First-principles data

Compound & Space group & System & Method & Average nearest-neighbor outward relaxation at the defect site [angstrom] & Largest displacement of a host atom [angstrom] \\
\hline
trigonal Mg$_2$CdZnO$_4$ & P3m1 & neutral Zn vacancy, 32-atom cell & PBEsol & 0.188 & 0.233 \\